Computed values

Ag2TcBr4F2 (P-1, no. 2) was studied in r²SCAN+rVV10, where its m_e* equals 7.00 m0.

ScCrPt6 (P4/mmm, no. 123) was studied in r²SCAN with spin–orbit coupling, where its local orbital moment on Cr for spin quantisation along the c axis equals 0.103 μ_B and its m_orb(Cr) for M ∥ a equals 0.094 μ_B.

Within DFT-r2SCAN, Li2Mg2IrAuIn2 (P-4m2, no. 115) is found to have a principal EFG component V_zz at the Ir site of -0.53 ×10²¹ V/m² and an asymmetry parameter η of the Ir EFG tensor of 0.00.

Within r²SCAN with spin–orbit coupling, NiRh3Ir3 (P6_3/m, no. 176) is found to have a local orbital moment on Ni for spin quantisation along the c axis of 0.010 μ_B, a local orbital moment on Rh for spin quantisation along the c axis of 0.013 μ_B, a local orbital moment on Ir for spin quantisation along the c axis of 0.023 μ_B, a m_orb(Ni) for M ∥ a of -0.015 μ_B and a m_orb(Rh) for M ∥ a of 0.013 μ_B.

Ca3Pt2Sb3 (Cmcm, no. 63) was studied in DFT-r2SCAN, where its principal EFG component V_zz at the Pt site equals 13.4 ×10²¹ V/m² and its asymmetry parameter η of the Pt EFG tensor equals 0.25.

Within r²SCAN with spin–orbit coupling, As2SeS2 (P2_1/c, no. 14) (remark: The undoped crystal's own electrons and holes change the coefficient by 10 μV/K or more up to 10¹⁸ per cm³ at 900 K, and the second set's often at heavier doping and lower temperature too. Those values hang on the gap, and on giving electrons and holes the same relaxation time. r2SCAN usually makes a gap too narrow. HSE06 gives these bands a gap of 1.80 eV) is found to have a 900 K undoped thermopower along the axis of second-highest σ of -47 μV/K, a Seebeck coefficient α without doping (third most conductive axis, T = 600 K) of 67 μV/K and a Seebeck coefficient α without doping (third most conductive axis, T = 900 K) of 23 μV/K.

Within r²SCAN with spin–orbit coupling, TaMnGa (Imma) is found to have a Mn orbital magnetic moment (spin quantization axis along b) of -0.010 μ_B and a local orbital moment on Mn for spin quantisation along the c axis of -0.007 μ_B.

Fr2CoCl5 (I4mm, no. 107) was studied in r²SCAN+U+rVV10, where its cobalt site moment equals 2.08 μ_B.